We ran r2SCAN+rVV10 on the (111) facet of polar orthorhombic ZrO₂ (space group Pca21) (polar axis c, with water at a chemical potential of -1.5 eV from a free molecule's energy at 0 K, lowest termination found, mean of both sides, with OH⁻ added on the polarization's positive face and H⁺ added on its negative one) (remark: this method missed its lab check) and found that its surface energy is 1.43 J/m².
We ran r2SCAN+rVV10 on the (101) surface of polar orthorhombic (Pca21) Hf0.5Zr0.5O2 (polar axis c, with water at a chemical potential of -1.5 eV from a free molecule's energy at 0 K, lowest termination found, mean of both sides, with H⁺ taken off on the polarization's positive face and H⁺ added on its negative one) (remark: this method missed its lab check) and found that its surface energy is 1.66 J/m².
We ran r2SCAN+rVV10 on the (111) facet of polar orthorhombic HfO₂ (space group Pca21) (polar axis c, with water at a chemical potential of -1.5 eV from a free molecule's energy at 0 K, lowest termination found, mean of both sides, with OH⁻ added on the polarization's positive face and H⁺ added on its negative one) (remark: this method missed its lab check) and found that its surface energy is 1.55 J/m².
We ran r2SCAN+rVV10 on the (100) surface of anatase (I41/amd) TiO2 (with water at a chemical potential of -1.0 eV from a free molecule's energy at 0 K, lowest termination found) (remark: this method missed its lab check) and found that its surface energy is 0.87 J/m².
We ran r2SCAN+rVV10 on the (110) surface of zinc blende (F-43m) AlN (bare, lowest termination found) (remark: not checked against measurements) and found that its surface energy is 2.75 J/m².